Computed values

compound  symmetry  case  functional  ρλ along the c-axis [10⁻¹⁶ Ω m²]
VNb2  I4/mmm  on the lattice of VW2  DFT-PBEsol  4.840
CaAu2Ge2  I4/mmm  -  DFT-r2SCAN  10.69
scandium indium nitride (ScInN)  R-3m, no. 166  -  DFT-r2SCAN  25.34
barium lanthanum zinc germanide (BaLaZn2Ge2)  P-3m1, no. 164  on the lattice of BaLaZn2Si2  DFT-r2SCAN  92.57
zirconium platinum hydride (Zr2PtH2)  I4/mmm, no. 139  -  DFT-r2SCAN  9.617
intermetallic Pt2Al3  I4/mmm, no. 139  on the lattice of Ru2Al3  DFT-PBEsol  14.85
intermetallic LaMgAg2In2  P-3m1, no. 164  on the lattice of SrMgAg2In2  DFT-r2SCAN  17.88
strontium silicide (SrSi2)  P6_3/mmc, no. 194  -  DFT-r2SCAN  26.04